Simulation summary

Formula  Space group  Case  Functional  Remark  E_surf [J/m^2]  expt.
ilmenite-type TiZnO3(0001) surface  R-3  4.6 Å thick  MACE-MPA-0 (machine-learned potential)  -  0.7  -
CrTi2N3(010) surface  Immm  8.3 Å thick  PET-OMat-S (machine-learned potential)  -  0.9  -
Zn2SSe(010) surface  Cm  7.8 Å thick  MACE-MPA-0 (machine-learned potential)  -  0.3  -
GaAlP2  P3m1  (11-20) surface, 5.8 Å film  LDA  doubtful: it includes the strain energy of another functional's geometry  1.0  -
SnPbSe2(11-20) surface  R-3m  4.3 Å thick  MACE-MPA-0 (machine-learned potential)  -  0.1  -
MoC  F-43m  (110) surface, 4.9 Å film  PBE  doubtful: it includes the strain energy of another functional's geometry  1.7  -
B2 AlRh(110) surface  Pm-3m  4.2 Å thick  PBE  -  2.0  -
low-temperature covellite (CuS)  -  (001) slab, 21.9 Å thick  PBEsol  doubtful: it includes the strain energy of another functional's geometry  0.8  -
Ge  P63/mmc  (0001) surface, 12.4 Å film  WC  doubtful: it includes the strain energy of another functional's geometry  0.5  Ge (Fd-3m): surface energy = 1.06 J/m² ({111} implied)
Sc3InAlN5  Cm  (010) surface, 6.7 Å film  PET-MAD-S 1.6+D3(BJ) (machine-learned potential)  -  1.6  -
NbTaO5(010) surface  P21/m  5.7 Å thick  PBE  doubtful: it includes the strain energy of another functional's geometry  0.6  -
MgGeO3(100) surface  C2/m  18.5 Å thick  PBEsol  -  0.4  -
SnSeS(110) surface  Imma  5.3 Å thick  PBE  doubtful: it includes the strain energy of another functional's geometry  0.2  -
Ta2O5(010) surface  Pmmn  6.5 Å thick  rev-vdW-DF2  doubtful: it includes the strain energy of another functional's geometry  0.9  -
NaCl-type RbBr(110) surface  -  9.7 Å thick  r2SCAN  doubtful: it includes the strain energy of another functional's geometry  0.2  -
TiHfN2(100) surface  P4/nmm  9.4 Å thick  PET-OMAD-S (machine-learned potential)  -  2.8  -